Simulation summary

## orthorhombic MgZr3Au2NiAl2 (space group Amm2)
PBEsol results
formation enthalpy: -0.58 eV atom⁻¹

## hexagonal AuIrO2 (space group P6_3/mmc)
PBEsol results
formation enthalpy: -0.30 eV atom⁻¹

## rhombohedral Hf2Ta3Pt (space group R-3m)
mBEEF results
formation enthalpy: -0.42 eV atom⁻¹

## monoclinic MgPb2SnSe2S2 (space group P2/m)
MACE-MPA-0 (machine-learned potential) results
formation enthalpy: -0.66 eV atom⁻¹

## monoclinic Ca3PBrI2 (space group Pm)
PBEsol results
remark: doubtful: it relaxed to a cell whose proportions differ from the given one's by over 8%
formation enthalpy: -1.58 eV atom⁻¹

## rhombohedral Cs5CuSbAs (space group R3m)
PET-MAD-S 1.6 (machine-learned potential) results
formation enthalpy: -0.47 eV atom⁻¹

## monoclinic CdAlSiN3 (space group P2_1)
vdW-DF-cx results
remark: doubtful: it includes the strain energy of another functional's geometry
formation enthalpy: -0.99 eV atom⁻¹

## In3Al3PAs5 (space group P3m1)
LDA results
formation enthalpy: -0.32 eV atom⁻¹

## tetragonal Pt3CuAl2 (space group P4/mmm)
PBEsol results
formation enthalpy: -0.77 eV atom⁻¹

## tetragonal Hf2MoNi (space group P4/mmm)
r2SCAN results
formation enthalpy: -0.24 eV atom⁻¹

## orthorhombic ordered In0.75Ga0.25P0.75As0.25 (space group Amm2)
LDA results
remark: doubtful: it includes the strain energy of another functional's geometry
formation enthalpy: -0.24 eV atom⁻¹

## monoclinic ordered K0.5Na0.5AgC2N2 (space group P2/m)
LDA results
remark: doubtful: it includes the strain energy of another functional's geometry
formation enthalpy: 0.08 eV atom⁻¹

## cubic LuPdCuSn (space group F-43m)
HSE06 results
formation enthalpy: -0.75 eV atom⁻¹

## Al4NAs2Bi (space group I-4)
r2SCAN results
formation enthalpy: -0.46 eV atom⁻¹

## tetragonal Sr2PtAu (space group P4/mmm)
WC results
formation enthalpy: -0.71 eV atom⁻¹

## monoclinic Li2HgSiSSe3 (space group Cm)
PBEsol+D3(BJ) results
remark: doubtful: it includes the strain energy of another functional's geometry
formation enthalpy: -0.74 eV atom⁻¹